{"formula": "ordered HfS1.5Se0.5", "sg": "No. 156", "case": "ε_biax = +3% in the (0001) plane, all other strains zero", "xc": "PBE", "reciprocal of the direction-averaged inverse hole effective mass [m₀]": 0.390}